hydroxylated rutile-phase SnO2(110) with 4.7 on-top OH and 4.7 bridging OH per square nanometre, C atom (in CH3In; bonded to 3 H and In) of the adsorbed product of the step O-H* + O-InMe2* → (O)2InMe* + CH4 (earlier: InMe3 binds at O-H and loses Me as CH4), surface concentration Γ = 0.78 nm⁻² / HSE06 ΔSCF on r2SCAN+rVV10 geometries (remark: not checked against measurements; the product may have lower forms) / core-level C 1s binding-energy shift (relative to C bonded to 3 H and In in gaseous InMe3) 0.00 eV
bare Ir(111), band of the rock of CH3 bonded to N (the highest in wavenumber of 3 such; one mode per cell) at the reacting site before the step NMe2* + H* → HNMe2 (earlier: HNMe2 dissociates at a bond to H), 1.0 nm² cell / GGA-PBEsol (remark: such values missed their lab check in r2SCAN+rVV10) / harmonic wavenumber 1145 cm-1
otherwise clean GaAs(001)-c(4×4)β, reaction C(CH3)3* → H* + CH2C(CH3)2(g) (β-hydride elimination; the group's β H atom goes to a surface As atom that is two bonds from its site) at the two atoms of one dimer (As-C(CH3)3 and bare As), middle dimer of the dimer group, 1.28 nm² slab cell / HSE06-D3(BJ)//r2SCAN+rVV10 (remark: not checked against measurements; a higher saddle may lie on the way; other bonds change too; the saddle covers only part of the step) / reverse barrier (from the adsorbed products) 0.60 eV
aminated monoclinic HfO2(001), with 3.8 bridging NH2 and 3.8 bridging OH per nm², O atom (bonded to 2 H, and to Hf of the surface; donating an H bond to O) of intact adsorbed H2O, coverage 0.95 per nm² / PBEsol ΔSCF on r2SCAN+rVV10 geometries (remark: not checked against measurements; the surface is metastable, as it has a lower form; at best metastable, as a reacted form is lower) / core-level O 1s binding-energy shift (relative to O bonded to 2 H in gaseous H2O) -1.39 eV
HBr(ads) → Br(ads) + H(ads) on Mo(321) with 7.2 Br atoms per nm² preadsorbed, cell cross-section 1.11 nm^2 / r2SCAN+rVV10//rev-vdW-DF2 (remark: the same calculation in rev-vdW-DF2 missed its lab check on clean surfaces' barriers; the saddle is mainly another motion than the bond's breaking) / activation barrier from the adsorbed reactant 0.16 eV / reverse activation barrier from the separately adsorbed products 2.39 eV
Al(CH3CH(CH2)CH3)2(hfac) adsorbed on Al/Cu-terminated θ-CuAl2(101), hfac: hexafluoroacetylacetonate / r2SCAN+rVV10//rev-vdW-DF2 (remark: the same calculation in rev-vdW-DF2 missed its lab check; the surface itself rearranges) / adsorption energy (negative if bound) -2.12 eV / formation energy (against Al(s), CH4(g), H2O(g), HF(g) and H2(g)) 12.25 eV
rhombohedral YOF (space group R-3m), Sc on Y's site / r2SCAN with HSE06 band edges (remark: a further charge may be stable) / highest stable charge 0.00 e
clean tantalum (110) surface, ordered monolayer of the carboxylic acid C7H5F9O2 (R-COOH → RCOO* + ½ H2, R = 1H,1H,2H,2H-perfluorohexyl), Γ = 3.72 molecules nm⁻², 2/cell / BEEF-vdW on rev-vdW-DF2 geometries (remark: this kind of calculation missed its lab check; such changes were mostly too negative; a carboxylate has bent over, and binds through its carbon too) / change in work function on coating 0.74 eV